A Li atom occupying a Zn lattice site (Li_Zn) in ordered ZnTe0.5S0.5 (Cm) (at (0.74, 0, 0.2), Wyckoff 2a) was studied in DD-RSH-CAM, where its transition level above valence band (0/-1) equals 0.05 eV and its transition level below conduction band (0/-1) equals 2.49 eV. V_Se migration in Pt1 Se2 Zr6 (P-62m) (path: the easiest) was studied in r2SCAN on a learned potential's paths, where its migration barrier equals 0.94 eV. A N atom occupying an O lattice site (N_O) in Ba1 O3 Sr2 (P-3m1) (Wyckoff position 2d (1/3, 2/3, 0.82)) was studied in r2SCAN with HSE06 band edges, where its transition level above valence band (0/-1) equals 2.53 eV and its transition level below conduction band (0/-1) equals 1.63 eV. Ag1 K1 Se1(001) surface (P4/nmm) (top layer K, then Se, from the bulk band edges) was studied in HSE06, where its ionization energy equals 2.7 eV.